a bilayer of H-MoSeTe (Se-Mo-Te from the bottom) in AbA BaB stacking (stacking written from the bottom layer up, anion sites capitalized) was studied in optB86b-vdW (remark: not checked against measurements), where its out-of-plane potential difference (top minus bottom, in vacuum) equals 1291.5 mV, its interlayer shear phonon frequency with the layers treated as rigid equals 17.6 cm-1 and its interlayer breathing mode of rigid layers equals 28.6 cm-1.
A C atom (bonded to N and 5 Ta of the surface) of reacted CF2 (split into C (on N and Ta) and 2 × F (on Ta)) on bare cubic TaN(100), distorted (coverage 0.65 per nm²) was studied in r²SCAN on r²SCAN+rVV10 geometries (remark: the thin slab distorts; the surface is metastable, as it has a lower form; other products may be lower), where its C Bader charge (ground state) equals -0.59 e, its final-state partial charge on C from Bader analysis, including the charge of the core hole equals -1.07 e and its core-hole-induced increase in the adsorbate's Bader electron count (overestimates CT) equals 1.49.
The reaction GeH4(g) + H* → GeH3* + H2(g) (exchange with a surface group; the molecule's Ge atom gives one of its own H atoms to the leaving group, and takes the surface's) at a surface N atom on H-covered AlN(000-1) (H on three top atoms in four, 1.00 nm² cell) was studied in HSE06-D3(BJ)//r²SCAN+rVV10 (remark: not checked against measurements; a lower path may exist), where its activation barrier from an intermediate equals 3.18 eV, its transition-state energy relative to the separated reactants equals 2.45 eV and its reverse energy barrier from the product state before desorption equals 2.65 eV.
Within r2SCAN, a Ru substitutional on Ga (Ru_Ga) in GaP (q = +1) is found to have an average Bader charge of 4 P atoms 2.3 Å from the defect center of -0.57 e, an average Bader charge of 3 Ga atoms 3.8 Å from the defect center of 0.78 e and an average Bader charge of 8 Ga atoms 3.9 Å from the defect center of 0.78 e.
An O-site vacancy (V_O) in zircon (ZrSiO4) (μ_tot(q = 0) = 0 μB, μ_tot(q = -1) = 1 μB) was studied in HSE06 (remark: from an extrapolated curve; such values missed their lab check), where its ΔE_rel at q = -1, initial geometry q = 0 equals 0.76 eV and its Huang–Rhys factor in charge state -1, starting from the geometry of charge state 0 equals 15.
A Cl atom (in Cl4W; bonded to W, and to Pt of the surface) of the adsorbed product of the step WCl5 → WCl4* + Cl* on Pt(111) (clean surface) (θ = 0.94 nm⁻²) was studied in RPBE ΔSCF on r²SCAN+rVV10 geometries (remark: not checked against measurements; the program warned about the relaxation's electronic state; the product may have lower forms), where its ΔBE(Cl 2p3/2) vs. Cl bonded to H in HCl(g) (adsorbate-free surface work function Φ added) equals -3.98 eV.
Within r2SCAN, an ordered alloy with Hf substituting for 1 of 16 Cu atoms in Cu in #225 (Cu15Hf, no net charge, symmetry Im-3m, stretched along [110], other stresses zero) is found to have a transverse strain ε_[001] under an applied tensile strain of 6% of -6.2 %, a transverse strain ε_[001] under an applied tensile strain of 6.8% of -7.2 % and a transverse strain ε_[001] under an applied tensile strain of 7.5% of -8.2 %.
Within r²SCAN+rVV10, wurtzite Al0.75Sc0.25N with Mg on 2.08% of the cation sites and Hf on 2.08% of the cation sites (stress-free, one quasi-random Al34Sc12HfMgN48 cell, uniform polarization reversal through the layered hexagonal structure) (remark: not checked against measurements) is found to have an activation barrier for ferroelectric switching of 107.2 meV per formula unit, a ΔE(reversed − initial), same dopant site occupancy of 7.0 meV per formula unit and a Ps along c (ΔP/2) of 114.9 μC/cm².